{"compound": "amorphous oxide of In and Zn in the atomic ratio 2:1", "system": "In atom (bonded to 5 O; 3.87 Å from the defect) at an O vacancy with one H 3.7 Å away (charge -1; as H on metal; the missing O was bonded to 1 In and 2 Zn; the metals nearest to the vacant site are Zn at 1.7 Å, In at 1.8 Å, Zn at 1.8 Å, Zn at 3.0 Å and In at 3.4 Å)", "method": "r2SCAN meta-GGA", "remark": "not checked against measurements; a learned potential made the glass; it may ionize in a larger cell; metals trap two of the electrons, and in HSE06 such forms are almost never as stable as charge +1; without the cell's charged background, about 0.2 eV higher per unit of positive charge; with the core hole its sign may differ", "In 1s XPS binding energy shift (initial-state approximation) referenced to the mean of all In sites in the defect-free film [eV]": 0.31, "initial-state ΔBE(In 1s) vs. the same atom without the defect [eV]": -0.06}